compound	symmetry	case	method	remark	substitution energy [eV]
orthorhombic GeMgN$_{2}$	-	As at the N position (site 2 of 2), 1 in 16	MS2	doubtful: it includes the strain energy of another functional's geometry	2.56
intermetallic La$_{4}$AgZn$_{2}$Al	No. 166	Si at the Al position, 1 in 4	SOGGA	doubtful: it includes the strain energy of another functional's geometry	-0.65
SrAg2Al3	P6/mmm	Cu substituting for Ag, 1 in 12	DFT-r2SCAN	-	0.03
magnesium aluminum boride (MgAlB$_{4}$)	No. 191	Tl at the Al position, 1 in 4	OFR2	-	5.00
CdCN2	R-3m	Mn substituting for Cd, 1 in 13	DFT-PBEsol	-	-0.10
intermetallic ScIn	No. 123	Zr at the Sc position, 1 in 16	vdW-DF-cx	doubtful: it includes the strain energy of another functional's geometry	0.32
hafnium copper arsenide (Hf$_{2}$CuAs$_{4}$)	No. 115	Ag at the Cu position, 1 in 4	SevenNet-0 (machine-learned potential)	-	0.40
intermetallic SrAu$_{2}$Ga$_{2}$	No. 67	Al at the Ga position (5-fold site), 1 in 12	r²SCAN+D3(BJ)-ATM	-	-0.16
mercury zinc telluride (HgZn$_{3}$Te$_{4}$)	No. 31	Ag at the Hg position, 1 in 4	DFT-r2SCAN	doubtful	0.60
P$_{2}$Rb$_{2}$Se$_{6}$Zn	No. 2	Cl at the Se position (site 5 of 6), 1 in 24	DFT-PBEsol	-	-0.05
rock-salt AgBr	-	I at the Br position, 1 in 16	DFT-r2SCAN	-	0.34
lithium thallium fluoride (LiTl$_{4}$F$_{5}$)	No. 87	Cl at the F position (2-fold site), 1 in 15	DFT-r2SCAN	doubtful: it includes the strain energy of another functional's geometry	2.69
sodium lanthanum thallium iodide (NaLaTl$_{2}$I$_{6}$)	No. 146	Zn at the Na position, 1 in 4	DFT-r2SCAN	-	3.11
LaCuO2	P63/mmc	Ni substituting for Cu, 1 in 8	DFT-PBEsol	-	0.72
lanthanum aluminum silicide (La$_{2}$AlSi)	No. 26	As at the Si position, 1 in 8	DFT-r2SCAN	-	-1.29
Cd$_{3}$Mg$_{3}$Se$_{5}$Te	No. 156	I at the Se position (site 5 of 5), 1 in 20	MS0	doubtful: it includes the strain energy of another functional's geometry	2.00
B$_{2}$O$_{6}$SnTi	No. 148	vanadium at the Ti position, 1 in 4	AM05	doubtful: it includes the strain energy of another functional's geometry	2.69
NiAs-type AlAs	No. 194	Li at the Al position, 1 in 18	DFT-PBEsol	-	0.02
Ca2Pd4AlGe3	P-4m2	Pb substituting for Al, 1 in 4	DFT-PBEsol	-	1.24
As$_{7}$In$_{8}$Sb	No. 115	Si at the In position (next to 3 As and 1 Sb), 1 in 16	MACE-MPA-0 (machine-learned potential)	-	1.04
intermetallic LaY$_{2}$In$_{9}$	No. 123	Ta at the Y position, 1 in 4	DFT-HSE06	doubtful	3.45
lithium calcium antimonide (LiCaSb)	No. 62	Mg at the Li position, 1 in 8	SevenNet-l3i5 (machine-learned potential)	-	0.53
CsCl-type AuCs	No. 221	Hg at the Au position, 1 in 16	r²SCAN+D3(BJ)	doubtful: it includes the strain energy of another functional's geometry	0.35
VIr3	Pm-3m	Pd substituting for V, 1 in 8	DFT-PBEsol	-	2.56